Simulation summary

According to PET-OMat-S (machine-learned potential), CdMg4O5 (Cm) has a lowest zone-centre optic mode frequency (negative when imaginary) of 86.42 cm^-1.